Simulation summary

r2SCAN+rVV10 run on Ba2GaSbS5 [Cmc21, orthorhombic] finished: ΔE_f = -1.5 eV per atom
r2SCAN meta-GGA run on Nb4AlC2P [P-6m2, hexagonal] finished: ΔE_f = -0.7 eV per atom
r2SCAN meta-GGA run on ZrTi3Ge2 [I4mm, tetragonal] finished: ΔE_f = -0.7 eV per atom
r2SCAN meta-GGA run on Sc2Zn3In3 [Pmmm, orthorhombic] finished: ΔE_f = -0.4 eV per atom
r2SCAN meta-GGA run on Ba3Sc2AmO9 [P-3m1, trigonal] finished: ΔE_f = -3.2 eV per atom
r2SCAN meta-GGA run on V6CoGe [Pm-3, cubic] finished: ΔE_f = -0.2 eV per atom
r2SCAN+rVV10 run on K2Cd2TeSe2 [C2/m, monoclinic] finished: ΔE_f = -0.9 eV per atom
r2SCAN meta-GGA run on LaPtAuSi2 [P4/nmm, tetragonal] finished: ΔE_f = -1.0 eV per atom
r2SCAN meta-GGA run on Yb3GaC [Pm-3m, cubic] finished: ΔE_f = -0.3 eV per atom
r2SCAN+U+rVV10 run on Cs2MnI4 [P21/m, monoclinic] finished: ΔE_f = -1.4 eV per atom
r2SCAN meta-GGA run on Y2Cu2Sn [P4/mbm, tetragonal] finished: ΔE_f = -0.5 eV per atom
r2SCAN meta-GGA run on Ni3As2 [Ibam, orthorhombic] finished: ΔE_f = -0.3 eV per atom
r2SCAN meta-GGA run on Rb2CuPdF6 [I4/mmm, tetragonal] finished: ΔE_f = -2.3 eV per atom
r2SCAN+rVV10 run on SbP5O15 [P21/m, monoclinic] finished: ΔE_f = -2.0 eV per atom
r2SCAN meta-GGA run on VRhIr [Cmcm, orthorhombic] finished: ΔE_f = -0.4 eV per atom
r2SCAN meta-GGA run on SrPtN [P4/mmm, tetragonal] finished: ΔE_f = -0.8 eV per atom